DFT results

vacant oxygen site near the boundary between the Al₂O₃ overlayer and gallium-terminated GaAs(001), 1.3 Å into the amorphous Al2O3 from interface 2, the lower cation-terminated (001) face of GaAs against Al2O3, at a site bonded to 2 Al + 1 Ga
functional: HSE
remark: one site in one model; this method missed its lab check
transition level above valence band of GaAs (+1/0): 0.73 eV
transition level below conduction band of GaAs (+1/0): 0.52 eV
transition level above valence band of amorphous Al2O3 (+1/0): 3.49 eV
transition level below conduction band of amorphous Al2O3 (+1/0): 1.95 eV